Computed values

gaseous InH(NH3)⁻, doublet, in loosely held pieces, anion of: amminehydridoindium | ωB97X-D3(BJ) | shortest In–H distance 1.891 angstrom | In–N separation 3.281 angstrom
indium gallium oxide (amorphous, 1 In per 5 Ga), Ga atom (bonded to 6 O at 1.88 to 2.07 Å), non-defective cell, melt-quench realization 1 | DFT-r2SCAN (remark: such values missed their lab check; a learned potential made the glass) | ⁷¹Ga quadrupole coupling C_Q (eQV_zz/h) -9.7 MHz | asymmetry parameter of the nuclear quadrupole interaction 0.53
TiN(111) ending in a complete oxygen layer at the would-be nitrogen sites, with every third O atom bonded to H, reaction O-H* + HfCl4 → O-HfCl3* + HCl, 0.93 nm² supercell | optB88-vdW//r²SCAN+rVV10 (remark: r2SCAN+rVV10 missed its lab check on barriers; a higher saddle may lie on the way; other bonds change too) | saddle-point energy relative to the isolated reactants -1.07 eV
a Si vacancy near the interface of SiO2 on the polar faces of 4H-SiC, 3.2 Å into the 4H-SiC from interface 1, the Si face, (0001), of 4H-SiC against SiO2, at a site bonded to 4 C, Fermi level at the VBM of 4H-SiC, against Si | HISS (remark: one site in one model; not checked against measurements) | defect formation energy E_f for q = -1 9.83 eV | defect formation energy E_f for q = -2 12.45 eV | defect formation energy E_f for q = -3 15.57 eV | defect formation energy E_f for q = -4 19.29 eV
4H-SiC, (V_Si + O_i) complex, 4H polytype, charge -1, spin 1/2, on the hexagonal site of Si, about Cs symmetry, nucleus: C with 4 Si at 1.87 to 1.89 Å, 2.87 Å from the atom with the most spin, mean of 2 alike | DFT-HSE06 | A(¹³C) principal value (smallest in magnitude) 17.0 MHz | A(¹³C) principal value (second largest in magnitude) 17.2 MHz | principal ¹³C hyperfine coupling constant of largest magnitude 27.1 MHz | core contribution to A_iso(¹³C) -2.97 MHz
non-crystalline InGaZnO4, In atom (neighbours O at 2.08, 2.12, 2.12, 2.16 and 2.39 Å; nearest metal Zn at 3.25 Å; 2.48 Å from the defect) at an O vacancy (charge +1; the missing O was bonded to 1 In, 1 Ga and 1 Zn; nearest metals Ga at 1.9 Å, Zn at 2.3 Å, In at 2.5 Å, Zn at 3.2 Å and In at 3.4 Å) | HSE06 on r²SCAN geometries (remark: a learned potential made the glass; it may ionize in a larger cell; this form is never the stable one in HSE06) | integrated s spin density within the atom's PAW sphere 0.009 electrons | p component of the local spin magnetization in the PAW sphere 0.004 electrons | d contribution to the atomic spin moment inside the PAW sphere 0.002 electrons
Si, (As_Si + C_i) complex, total magnetization (μB): 1 for q = 0, 0 for q = -1 | HISS (remark: it has rearranged away from the named sites; such values missed their lab check) | E(q = 0, R_eq of q = -1) − E(q = 0, R_eq of q = 0) 0.12 eV | Huang–Rhys factor on the q = 0 potential energy surface, starting from the q = -1 structure 3.6 | ħΩ (charge 0, 0/-1 configuration coordinate) 34 meV | E(q = -1, R_eq of q = 0) − E(q = -1, R_eq of q = -1) 0.12 eV | Huang–Rhys factor on the q = -1 potential energy surface, starting from the q = 0 structure 3.4 | ħΩ (charge -1, 0/-1 configuration coordinate) 36 meV
I loss from adsorbed SiI2N(C(CH3)(NCH(CH3)2))(CH(CH3)2) to give SiIN(C(CH3)(NCH(CH3)2))(CH(CH3)2)* and I* on the Si termination of CoSi2(111) | rev-vdW-DF2 | stretched Si-I bond length in the TS geometry (bond breaking) 3.09 angstrom | magnitude of the TS imaginary frequency with the slab atoms held fixed 34 1/cm | net adsorbate charge at the transition state from Bader analysis -0.37 e | ZPE correction to E_a,fwd -0.02 eV
L12 Al3Sc(111) / about 10 Å of melt-quenched TiN / L12 Al3Sc(111) junction, the lowest in energy of 3 small samples, listed from the bottom up, close-packed rows parallel, the two leads twinned | DFT-PBEsol (remark: the same calculation in r2SCAN missed its lab check; a learned potential made the glass; the film has reacted with the leads; the parted faces rebuild) | relaxed W_sep at the weakest rigid cut 2.43 J/m²
interstitial H near the interface of SiO2 on Si0.75Ge0.25(110) strained to Si, 5.2 Å into the amorphous SiO2 from interface 2, bonded to 1 O at charge +1, bonded to 1 Si at charge -1 | DFT-r2SCAN (remark: one site in one model; shallow levels aren't counted; its depth differs with its charge) | thermodynamically stable charge state for all Fermi levels in the Si0.75Ge0.25 gap 1 e
splitting of surface-bound Mo(NH)Br4 into surface-bound Mo(NH)Br3 and one bromine adatom on the (001) face of beta-Mo2N terminated by molybdenum and nitrogen | RPBE//rev-vdW-DF2 (remark: this method puts whole depositions too far uphill; the program warned about an electronic state) | ΔE of reaction with adsorbates at infinite separation -0.65 eV
two-atom system of uncharged He and Ne in free space, lowest state found, E(AB) − E(A) − E(B) | scalar-relativistic CCSD(T) (remark: the same calculation in r2SCAN missed its lab check on noble gases' repulsion below 80 eV) | interaction energy at a separation of 0.05 Å 4238.2 eV | interaction energy at a separation of 0.07 Å 2733.2 eV | interaction energy at a separation of 0.1 Å 1661.6 eV | interaction energy at a separation of 0.125 Å 1185.8 eV | interaction energy at a separation of 0.15 Å 880.4 eV | interaction energy at a separation of 0.2 Å 521.3 eV
amorphous SiO2 with 4.1 Si-CH3 groups/nm², O atom (in O2; bonded to O, and to Si of the surface) of reacted O2 (turned into CH3O2 (with CH3 from the slab, on Si)), θ = 0.69 nm⁻² | r²SCAN ΔSCF on r²SCAN+rVV10 geometries (remark: its lab check passed, but had no case like this; one small patch, and a learned potential made the glass; other products may be lower) | E_B(O 1s) (adsorbate-free surface E_vac = 0, calibrated to one experimental line) 538.29 eV | O 1s binding energy shift relative to the substrate peak 0.96 eV | O 1s XPS shift due to initial-state effects, measured from the substrate's own peak 1.10 eV | O 1s XPS shift due to final-state effects, measured from the substrate's own peak -0.14 eV
TiN(111) with a full O layer on the sites of the next N layer and one third of the O terminated by H, versus amorphous SiO2 (4.1 OH/nm²), initial uptake of Hf(NO3)4 with no inhibitor, at 10 Pa precursor | transition-state theory on optB88-vdW//r²SCAN+rVV10 (no better than guessing on published processes) (remark: r2SCAN+rVV10 missed its lab check on sticking probabilities; first steps on ideal surfaces, not a film's selectivity; one patch of a glass that a learned potential made; the limits are for a further step that takes 1 s or no time; the slab has a lower form; this approach missed its lab check on selectivity; uptake on oxidised TiN is rough) | lower limit of log10 of the uptake rate on oxidized TiN over that on SiO2 at 150 °C 0.0 | log10 of the oxidized-TiN/SiO2 uptake rate ratio, upper limit, at 150 °C 1.5
fluorinated beta-Ga2O3(010), 11.6 F/nm², reaction Ga* + 3 F* + Ga(NMe2)3(g) → Ga vacancy + GaF2(NMe2)(g) + GaF(NMe2)2(g) at a top Ga atom (originally bonded to 3 F and 2 O), 1.37 nm² surface cell | RPBE//r²SCAN+rVV10 (remark: r2SCAN+rVV10 missed its lab check on which materials etch; the surface is metastable, as it has a lower form) | ΔE_rxn per atom removed (overall reaction) 1.62 eV
stepwise complex formation [ScF4(H2O)2]⁻ + F⁻ ⇌ [ScF5(H2O)]²⁻ + H2O in water | ωB97M-V/SMD//B3LYP-D4 with 12 explicit outer waters (remark: this method missed its lab check; the method's mean absolute error on like measurements is 1.8 log units) | common logarithm of the equilibrium binding constant at 25 °C 2.6 | ΔG°_rxn(25 °C) -14.7 kJ mol⁻¹
amorphous 1:1:2 indium-gallium-zinc oxide, O atom (bonded to 4 Zn at 1.93 to 2.11 Å), non-defective cell, melt-quench realization 1 | DFT-r2SCAN (remark: such values missed their lab check; a learned potential made the glass) | ¹⁷O NMR quadrupolar coupling parameter C_Q 2.10 MHz | asymmetry parameter of the nuclear quadrupole interaction 0.54
a 3-atom Au cluster on W(110), unreacted with the surface | DFT-PBEsol (remark: the same calculation in r2SCAN+rVV10 missed its lab check) | energy of the heaped or upright form less the flat-lying form 1.21 eV
third transition state in the aqueous cleavage of the Si-Ge bond of SiH2(OH)-Ge(SiH3)3 (a cluster model of SiGe) by water, 3 further explicit waters, in pure water, associative path; at this point: H transfer | B3LYP-D4/C-PCM | interatomic distance r(Si-Ge) for the bond to the departing group 4.868 angstrom | abs(ν_imag) 1408 1/cm
the reaction CH3Cl* → CH3* + Cl* on Rh(211) | RPBE//rev-vdW-DF2 (remark: not checked against measurements) | ΔE of reaction with adsorbates at infinite separation -1.51 eV
gas-phase dissociation Al(OiPr) → Al + OiPr | B2GP-PLYP-D3(BJ)//ωB97X-D3(BJ) (remark: not checked against measurements) | D_0 5.14 eV
Al(C2H5)3Cl adsorbed on NiAl(110) exposing both Al and Ni atoms | rev-vdW-DF2 | net adsorbate charge (Bader partitioning of the electron density) -0.79 e | change in work function due to adsorption of one adsorbate per 0.94 nm² -0.43 eV | largest harmonic frequency of the adsorbed species 2995 1/cm
the reaction C2H4* → 2 CH2* on Ir(211) | harmonic transition-state theory on optB88-vdW//rev-vdW-DF2 (remark: the same calculation in rev-vdW-DF2 missed its lab check on barriers) | base-10 logarithm of the forward reaction rate constant in s⁻¹ at 200 °C 2.1 | base-10 logarithm of the forward reaction rate constant in s⁻¹ at 300 °C 4.1 | base-10 logarithm of the forward reaction rate constant in s⁻¹ at 400 °C 5.5 | log10 of the reverse rate constant in s⁻¹ at 300 °C, per site at unit coverages 1.5 | log10 of the reactive sticking probability at 300 °C 0.0
α-Al2O3, (O_i + O_i) complex, charge +2, spin 1, about C1 symmetry, nucleus: Al with 6 O at 1.83 to 2.00 Å, 1.86 Å from the atom with the most spin | PBEsol on HSE06 geometries (remark: the isotropic part lacks core polarization) | ²⁷Al isotropic hyperfine coupling constant -6.71 MHz | axial part b of the aluminum-27 hyperfine interaction (A∥ = A_iso + 2b) 0.59 MHz
V_O point defect at the 180° DW on (100) in o-Hf0.5Zr0.5O2 (Pca2_1), DW with no tetragonal-mode reversal or polar-layer shift, alternating (001) cation planes, charge state +2, 3-coordinate O site at (0.25, 0.75, 0.25) of the nonpolar parent, 51 Å² of DW per defect, DW migration with O kept inside its cation tetrahedron | PBEsol on r²SCAN+rVV10 geometries (remark: not checked against measurements; the defect changes its form as the wall passes; a layer can be half reversed, so the wall's places are only nominal; the periodic cell distorts the wall's potential step; the wall slides freely from some places; the fixed cell favours places midway through a step; depends on the cell's width; a well on the path isn't counted; uncorrected for its images' field, which can attract the wall) | overall energy barrier for the domain wall to pass the defect, easier direction 0.995 eV | overall migration barrier of the domain wall past the defect in the harder direction 1.051 eV
bare (111) face of copper, reaction Ru(EtCp)2 → C14H17Ru* + H* (by C-H scission; Ru(EtCp)2 = bis(ethylcyclopentadienyl)ruthenium) at a full inhibitor layer of hexanethiol (bound by HexSH → C6H13S* + ½ H2; 6.1 per nm²), less one molecule per cell,, surface cell area 1.48 nm², p = 10 Pa | transition-state theory on r²SCAN+rVV10 (remark: not checked against measurements; a higher saddle may lie on the way; an unconfirmed saddle; the inhibitors move aside, over an unknown barrier; with estimated vibrations) | activation energy for reaction out of the adsorbed state from the Arrhenius equation at 250 °C 2.63 eV | log10 of the attempt frequency for reaction from the adsorbed state in s⁻¹ at 250 °C 13.9 | base-10 logarithm of the unimolecular rate constant from the adsorbed state in s⁻¹ at 250 °C -11.5 | lg(k_rev/s⁻¹), T = 250 °C 10.5 | log10 γ (γ = reaction probability per collision) at 250 °C -24.4
Al3 Sc1 (space group Pm-3m, no. 221), freestanding (100) thin film (t = 1.02 nm), 5 atomic planes, Al termination on each side, ordered Cl adsorption on the top surface at 6 atoms nm⁻², [010] transport at 300 K | RPBE on rescaled r²SCAN geometries (remark: not checked against measurements) | Sharvin conductance per unit width 5.68 G₀/nm | ballistic electrical conductance divided by cross-section area 0.425 ×10¹⁵ S/m² | conductance per unit cross section relative to bulk in the ballistic limit 0.741 | σ/σ_bulk (same constant τ) 0.587 | fraction of the adsorbate-free film's ballistic conductance along the same lattice direction 0.790
M-phase (P21/c) ZrO2 (001) film with 6 layers of metal ions and vacuum on both sides, HCl coverage of 1 per 27 Å² on each side | r²SCAN+rVV10 (remark: not checked against measurements; sensitive to the arrangement of H) | average M–O_4c bond length at the higher-vacuum-level surface 2.21 angstrom | Bader charge averaged over O atoms bound to 4 cations on the face of higher vacuum level -1.36 e | average bond length d of OH with 2 cation neighbors on the higher-vacuum-level side 2.15 angstrom | average Bader charge q(OH) at sites with 2 nearest-neighbour cations on the face of higher vacuum level -0.68 e
substitution step from [MoO(OH)3(H2O)] + NH2OH to [MoO(NH2OH)(OH)3] + H2O in water, ligand, in any protonation state: hydroxylamine | ωB97M-V/C-PCM//B3LYP-D4 with no outer waters (remark: not checked against measurements, and ωB97M-V/SMD's mean absolute error on binding constants is 8.1 log units) | base-10 logarithm of the equilibrium constant at 25 °C 6.5
a free-standing (10-10) film of 6 cation layers cut from wurtzite (P63mc) AlN, in-plane lattice relaxed, with areas as cut, bare | LDA on r²SCAN+rVV10 geometries (remark: not checked against measurements) | surface formation energy (mean of both faces) 2.46 J/m² | E_rel (ref. bulk WZ, P63mc) 394.3 meV per cation | vacuum-level difference ΔE_vac between the two sides (absolute value) 0.00 eV
gas-phase DEA reaction CF3O + e⁻ → COF2⁻ + F, parent molecule: trifluoromethoxy radical | ωB97M-V//ωB97X-D3(BJ) (remark: not checked against measurements) | thermochemical threshold E_th(0 K) 1.08 eV
β-Si3N4(0001) with 6.0 × 10^14 cm⁻² NH2 and 6.0 × 10^14 cm⁻² NH, etch step (*N)Si(OH)3 + HF(g) → *NH + SiF(OH)3(g) (HF breaking the last Si-N back bond; once the site has reacted with 2 H2O), 1.50 nm² surface cell | transition-state theory on HSE06-D3(BJ)//r²SCAN+rVV10 (remark: r2SCAN+rVV10 missed its lab check on barriers; a higher saddle may lie on the way; a lower path may exist) | common logarithm of the reaction frequency per free site in s⁻¹ at 250 °C, gas supplied at 1 Torr -3.7 | common logarithm of the reaction frequency per free site in s⁻¹ at 600 °C, gas supplied at 1 Torr -1.2 | log10 of the surface reaction rate constant in s⁻¹ at 25 °C, from the adsorbed state -12.1 | log10 of the surface reaction rate constant in s⁻¹ at 250 °C, from the adsorbed state -1.3 | log10 of the surface reaction rate constant in s⁻¹ at 600 °C, from the adsorbed state 4.4